When a FeSi8As7S8(01-1) slab (P1) is calculated with r2SCAN+rVV10 (remark: may be polar), the surface energy is 0.29 J m⁻². When the (20-23) surface of 4H-Ag (P63/mmc) is calculated with r2SCAN, the surface energy is 0.99 J m⁻². As measured, Ag (Fm-3m) has a mean surface energy of 1.086 J/m². We ran r2SCAN on the (210) surface of Ba2In (Pnma) (remark: perhaps lowered by a distortion) and found that its surface energy is 0.41 J m⁻². When the (103) surface of FeCo5Al4 (P4/mmm) is calculated with r2SCAN, the surface energy is 2.61 J m⁻². When a HfHS(0001) slab (R-3m) is calculated with r2SCAN+rVV10, the surface energy is 0.18 J m⁻². We ran r2SCAN on the (100) surface of Cu2HgIn2S5 (Cm) and found that its surface energy is 0.52 J m⁻². We ran r2SCAN+U on the (001) surface of Mn2TiO4 (P4322) and found that its surface energy is 1.08 J m⁻². When a Ga2V3O8(021) slab (Cmce) is calculated with r2SCAN, the surface energy is 1.02 J m⁻². When the (010) surface of grumiplucite (Bi2HgS4) is calculated with r2SCAN+rVV10, the surface energy is 0.54 J m⁻². When a Hf2CuSi4(170) slab (Cmcm) is calculated with r2SCAN, the surface energy is 1.75 J m⁻². We ran r2SCAN on a Ca7Cu16SnS16(10-10) slab (P-3m1) and found that its surface energy is 0.73 J m⁻². We ran r2SCAN on the (20-1) surface of Bi2O2(SO3) (P1) and found that its surface energy is 0.41 J m⁻². We ran r2SCAN on a Sr8BiZr7O24(20-3) slab (P-1) and found that its surface energy is 1.14 J m⁻². When the (10-10) surface of TiP (titanium(III) phosphide) (P63/mmc) is calculated with r2SCAN+rVV10, the surface energy is 1.64 J m⁻². When a Zr3Mn2Ni4(101) slab (P-1) is calculated with r2SCAN, the surface energy is 2.09 J m⁻². We ran r2SCAN on a Ti6C2N(211) slab (P42/mnm) and found that its surface energy is 2.75 J m⁻².